According to Quantum ESPRESSO (PBE), a 6 µm, 2×10¹⁵ cm⁻³ doped 3C-BP drift region has a VBR of 300 V, a critical electric field strength Ecr of 0.617 MV/cm, a field strength for an electron impact ionisation rate of 10⁴ per cm of 0.762 MV/cm and an electron drift velocity at breakdown of 1.34 10⁷ cm/s.
According to GGA-PBEsol, F (CN = 3) in HfO2 (t = 3.2 nm) on a SiO2 IL (tIL = 1.22 nm, dipole = +0.2 V) has a SiO2-equivalent thickness of 1.94 nm.
At the r²SCAN level, BiBO3 (Pna21) shows an E_form of -1.9 eV/atom.
At the PBE segregation energy in McLean's isotherm level, Cu–0.23% Zr with a grain size of 30 nm and Σ5(100) twist grain boundaries shows an intragranular solute content Xg of 0.000 at%.
According to effective-mass theory with HSE06 parameters and dopant level, GaP doped with Be to 1×10¹³ cm⁻³ at a strain of +0.6% (remark: the next with an even envelope) has a spacing to the next energy level of 33.5 meV.
According to DD-r²SCANH, BOF (Pca21) has an offset of the lowest direct gap above the band gap computed with DD-r²SCANH of 0.00 eV.
According to r²SCAN, LaCuGaGe2 (I4mm) has an average volume per atom of 19 Å3/atom.
According to r²SCAN, Nb3Ru2CuSn3 (Imm2) has an average volume per atom of 19 Å3/atom.